DFT results

We ran GGA-PBEsol on MoCrGe2S2 (space group P2/m) (+3% biaxial strain in the (001) plane) and found that its magnetic moment is 0.0 μB/atom.
When Ti2Rh3Co3 (space group P-4m2) (+1.5% biaxial strain parallel to (001), zero out-of-plane strain) is calculated with GGA-PBE, the magnetic moment is 0.3 μB/atom.